DFT results

[scalar-relativistic r2SCAN] Sc–Kr pair (neutral atoms, isolated), in the lowest electronic state located: energy separation of the two lowest-lying electronic configurations found at an internuclear distance of 1.8 Å = 0.17 eV, energy separation of the two lowest-lying electronic configurations found at an internuclear distance of 2 Å = 0.18 eV, energy separation of the two lowest-lying electronic configurations found at an internuclear distance of 2.2 Å = 0.06 eV, energy separation of the two lowest-lying electronic configurations found at an internuclear distance of 2.6 Å = 0.04 eV, energy separation of the two lowest-lying electronic configurations found at an internuclear distance of 2.8 Å = 0.07 eV, energy separation of the two lowest-lying electronic configurations found at an internuclear distance of 3 Å = 0.08 eV
[r2SCAN+rVV10//rev-vdW-DF2] reaction Mo((CH3)3CN)2Cl2* + Si(CH3)3* → Mo((CH3)3CN)2Cl* + SiCl(CH3)3* on Mo(110) (remark: this method puts whole depositions too far uphill): reaction energy at infinite separation of the adsorbed species = 1.63 eV